crystal; symmetry; system; experiment; method; remark; surface energy [J/m^2]
TiGeSi(110) slab; F222, #22; 6.3 Å film; -; optB86b-vdW; doubtful: it includes the strain energy of another functional's geometry; 1.84
GaAl2As3(100) slab; Imm2, #44; 6.0 Å film; -; PW91; doubtful: it includes the strain energy of another functional's geometry; 0.76
MnP-type NiSi; Pnma; (100) surface, 7.7 Å film; -; PBE+D2; doubtful: it includes the strain energy of another functional's geometry; 2.66
Sc2Co(101) slab; I4/mcm, #140; 4.2 Å film; -; PBE; -; 1.23
beta-Y2Si2O7(110) slab; C2/m, #12; 10.7 Å film; -; PET-MAD-S 1.6 (machine-learned potential); -; 1.16
RuRhAl2; P4/mmm; (110) surface, 10.5 Å film; -; PBE; doubtful: it includes the strain energy of another functional's geometry; 2.14
ZrTiSiGe; P21/m; (010) surface, 5.6 Å film; -; PET-MAD-S 1.6 (machine-learned potential); -; 1.78
DyFe2Ge2; I4/mmm; (100) surface, 4.0 Å film; -; PBE; -; 1.39
α-quartz SiO2(10-10) slab; P3121, #152; 5.7 Å film; surface energy 1 J/m² (quartz, single crystal, (10-10) face); r2SCAN; -; 2.17
FeSi-type CoSi(001) slab; -; 4.4 Å film; -; PBE; -; 1.87
rhombohedral GaF3(10-10) slab; -; 5.7 Å film; -; PBE; doubtful: it includes the strain energy of another functional's geometry; 0.58
BaCd2Sb2; P-3m1; (10-11) surface, 3.7 Å film; -; PET-MAD-S 1.6 (machine-learned potential); -; 0.37
orthorhombic AgAlO2(010) slab; -; 10.3 Å film; -; LAK; doubtful: it includes the strain energy of another functional's geometry; 1.62
hcp Hf; P63/mmc; (10-10) surface, 5.5 Å film; -; revPBE; doubtful: it includes the strain energy of another functional's geometry; 1.83
TiCoNi2Al2(11-20) slab; P3m1, #156; 8.2 Å film; -; PBE; -; 1.76
MgInAlO4(11-20) slab; R3m, #160; 8.2 Å film; -; PBEsol; -; 1.31
CrMo3C2N2; P-3m1; (11-20) surface, 4.2 Å film; -; MACE-MPA-0 (machine-learned potential); -; 2.12
SnGeO4(100) slab; I-4m2, #119; 5.9 Å film; -; r2SCAN; -; 0.99
VMoC(100) slab; I-4m2, #119; 6.2 Å film; -; PET-OMAD-S (machine-learned potential); -; 2.35
Si2CGe(11-20) slab; P3m1, #156; 6.8 Å film; -; PET-OMAD-S (machine-learned potential); -; 0.55
PdTeSe; P21/c; (010) surface, 9.6 Å film; -; PBE; -; 0.30
Ti2SiGe3(100) slab; C2, #5; 4.3 Å film; -; rev-vdW-DF2; doubtful: it includes the strain energy of another functional's geometry; 1.34
AuCu2(11-20) slab; P-3m1, #164; 7.0 Å film; -; PBE; -; 1.07
hexagonal Li3Sb(0001) slab; -; 4.2 Å film; -; PBE; -; 0.39